DFT results

Within r2SCAN meta-GGA, BaZn₂O₃ (Cmc2₁, No. 36) is found to have an average surface energy γ_avg of the Wulff particle of 0.83 J m-2, an area fraction of the dominant facet family in the Wulff shape of 34 %, a flatness of the minimum-surface-energy crystal shape of 1.23 and a formation energy of a 5 nm nanoparticle of -1.941 eV atom⁻¹.
Within r2SCAN meta-GGA, Hf₄CdC₃ (P6₃/mmc, No. 194) is found to have a volume of 15.0 Å^3/atom.
Within HSE06 hybrid DFT, KNaTiO3 (Cmcm) is found to have a volume of 14.5 Å^3/atom.
Within r2SCAN meta-GGA, a Heusler Ni₂VAl(111) slab (no spin) is found to have an E_vac − EF of 4.56 eV.
PtZr₈Ge₇O₃₂ (C2, No. 5) was studied in r2SCAN meta-GGA, where its volume equals 10.6 Å^3/atom.
a CsMnP(001) slab (P4/nmm, No. 129) was studied in r2SCAN+rVV10, where its E_vac − EF equals 1.72 eV.
Within r2SCAN+rVV10, Li₆CdBi₅ (P2/m, No. 10) is found to have a magnetic moment per atom of 0.00 μ_B/atom.
Within r2SCAN meta-GGA, SrAl4O7 (C2/c) is found to have a r2SCAN electronic dielectric constant of 2.66.
Na₃₂Mn₇TiO₃₂ (P1, No. 1) was studied in r2SCAN+U, where its bulk modulus K equals 59 GPa.
an Y₉Ga₅S₂₁(101̄0) slab (P6₃, No. 173) was studied in r2SCAN meta-GGA, where its surface formation energy equals 0.60 J m-2.
Within r2SCAN+rVV10, CdZn₂O₃ (Cmc2₁, No. 36) is found to have a volume of 13.0 Å^3/atom.
Within r2SCAN meta-GGA, a chalcopyrite-type ZnSnP₂(110) slab (remark: on (110), next to P and Sn) is found to have an E_ads(dissociated H₂, adjacent fragments, r2SCAN) of -1.03 eV.